First-principles data

According to r2SCAN+U, monoclinic KSrCoF6 in C2/m, #12 has a theoretical density of 4.04 g/cm^3 and an energy relative to competing phases of 43 meV atom⁻¹.
At the r²SCAN level, AgIn3Te5 in C222 shows a calculated min. direct gap of 0.62 eV. Measurements on Ag0.5In1.5Te2.5 (alloy) find a smallest direct gap of 0.97 eV (298 K).
According to PBE, tetragonal Ni8Bi8SI in P4, #75 has a theoretical density of 9.07 g/cm^3, an energy relative to competing phases of 2 meV atom⁻¹, an E_coh per atom of 3.63 eV/atom and a total density of states (TDOS) at EF of 0.56 per eV per atom.
At the r²SCAN level, Ru2NbSn in I4/mmm shows a theoretical density of 10.71 g/cm^3, an energy relative to competing phases of 21 meV atom⁻¹, an E_coh per atom of 5.89 eV/atom and a total density of states (TDOS) at EF of 0.42 per eV per atom.
At the HSE06 level, orthorhombic Li3CdZn2Sb3 in Imm2, #44 shows a calculated bandgap energy of 1.4 eV.
At the r²SCAN level, tetragonal Ag3Sb in P4/mmm, #123 shows a theoretical density of 9.16 g/cm^3, an E_coh per atom of 2.71 eV/atom and a total density of states (TDOS) at EF of 0.349 per eV per atom. In the lab, Ag3Sb (dyscrasite, Pmm2) shows a density of 9.76 g/cm³ (calculated from X-ray cell).
At the r²SCAN level, tetragonal Sc4CSb2 in I4/mmm, #139 (non-spin-polarized) shows a calculated bandgap energy of 0.0 eV.
At the r2SCANh level, triclinic Pb2YF7 in P1, #1 shows a formation enthalpy of -3.4 eV/atom.
According to r²SCAN, orthorhombic Lu2NiPt in Amm2, #38 has a calculated bandgap energy of 0.0 eV.
At the r²SCAN level, orthorhombic Na2PdC2 in Pnnm, #58 shows a modulus of elasticity in shear of 22 GPa and a Young's modulus of elasticity of 56 GPa.
At the r2SCAN+rVV10 level, triclinic Nb2Br7F3 in P-1, #2 shows a formation enthalpy of -1.7 eV/atom.
According to PBE, cubic Cs2HgS in Fm-3m, #225 has a formation enthalpy of -0.7 eV/atom.
At the r²SCAN level, KFeCoP2 in I-4m2 shows a site magnetic moment (max.) of 1.36 μ_B, a volume magnetization μ0M of 0.00 T, a magnitude of the spin polarisation of the Fermi-level density of states of 0.0 % and a magnetic energy difference ΔE = E_other − EFM (lowest-energy other order) of -28 meV per magnetic atom.
According to r2SCAN+U, orthorhombic CaNi2O4 in Imma, #74 has an atomic volume of 11 Å3/atom.
According to r²SCAN, TlCa2IrO6 in C2/m has a site magnetic moment (max.) of 0.77 μ_B, a volume magnetization μ0M of 0.00 T and a magnetic energy difference ΔE = E_other − EFM (lowest-energy other order) of -18 meV per magnetic atom.
At the r²SCAN level, rhombohedral MnTcF6 in R-3, #148 shows a modulus of elasticity in shear of 22 GPa and a Young's modulus of elasticity of 50 GPa.
According to HSE06, Cs2HgPb in Cmcm has a calculated bandgap energy of 0.7 eV.
According to r2SCAN+rVV10, tetragonal KAg2AcTe4 in I4mm, #107 has a theoretical density of 6.80 g/cm^3, an energy relative to competing phases of 56 meV atom⁻¹, an E_coh per atom of 3.52 eV/atom and a total density of states (TDOS) at EF of 0.13 per eV per atom.
According to r²SCAN, Cs2Pd3Se4 in R-3m has a formation enthalpy of -0.9 eV/atom.
At the r²SCAN level, InGa3 in Pmn21 shows an atomic volume of 21 Å3/atom.
At the a test of r2SCAN+U+rVV10's magnetic order (no splitting calculated) level, monoclinic TiVBr6 in C2, #5 shows a HSE06 mean altermagnetic band splitting of 0.000 eV.
According to r2SCAN+U (on a learned potential's structures, which DFT didn't relax again where its forces were small, with any size correction from that potential's own relaxations), orthorhombic LiCoMnO4 in Imma, #74 (ion: Li, by: vacancy, directions: 1) has a Li vacancy migration barrier of 0.33 eV.
According to r²SCAN, orthorhombic Fe3PdB2 in Fmm2, #42 has a site magnetic moment (max.) of 2.69 μ_B, a volume magnetization μ0M of 1.47 T, a magnitude of the spin polarisation of the Fermi-level density of states of 49 % and a magnetic energy difference ΔE = E_other − EFM (lowest-energy other order) of 96 meV per magnetic atom.
At the PBE level, rhombohedral BC2N in R3m, #160 shows a modulus of elasticity in shear of 436 GPa and a Young's modulus of elasticity of 954 GPa. As measured, BC2N (cubic (c-BC2N)) has a shear modulus of 238 GPa (polycrystal, nanostructure, nanocrystalline, Brillouin scattering).
According to r²SCAN, monoclinic LiTi2V2O6 in C2/m, #12 has an atomic volume of 10 Å3/atom.
At the r²SCAN level, MoF3 in P-62c shows a site magnetic moment (max.) of 1.45 μ_B, a volume magnetization μ0M of 0.00 T and a magnetic energy difference ΔE = E_other − EFM (lowest-energy other order) of -145 meV per magnetic atom. Experimentally, MoF3 (distorted ReO3 type, R-3c) has an ordered moment of 3 μB (for Mo).
At the r²SCAN level, trigonal LuY2H4 in P-3m1, #164 shows an atomic volume of 15 Å3/atom.
According to r²SCAN, V3CoB2 in Pmm2 has a calculated bandgap energy of 0.0 eV.
According to r2SCAN+U+rVV10, triclinic VO(OH) in P-1, #2 has an atomic volume of 9 Å3/atom.
According to r²SCAN, β-cryolite (Na3AlF6) in Immm, #71 has a theoretical density of 2.84 g/cm^3, an energy relative to competing phases of 67 meV atom⁻¹ and an E_coh per atom of 4.54 eV/atom. Experimentally, Na3AlF6 (α, cryolite, P21/c) has a density of 2.97 g/cm³.
At the r²SCAN level, trigonal ReFe3Si2 in P-3m1, #164 shows a calculated bandgap energy of 0.0 eV.
According to HSE06, triclinic BaPtF5 in P-1, #2 has a calculated min. direct gap of 3.26 eV.